Calculations on tetragonal Cs2AlBr5 (space group P4/mmm) with DFT (PBEsol) yield a mean clamped-ion dielectric constant of 3.045, a long-wavelength refractive index n∞ averaged over polarisation directions of 1.745 and a birefringence Δn (ne − no) of 0.083.
With SevenNet-0 (machine-learned potential), we obtain for orthorhombic TiMoAgAl (space group Pmmm) (remark: doubtful: it relaxed to a cell whose proportions differ from the given one's by over 8%) a ΔHf of -0.2 eV per atom.
With r2SCAN+D3(BJ)-ATM, we obtain for Al2WO6 (space group P-31m) (-3.6% biaxial strain in the (0001) plane) an ε(0) of 20.
With r2SCAN+D3(BJ)-ATM, we obtain for ZrRh2Zn (space group Fm-3m) an average volume per atom of 15 Å^3/atom.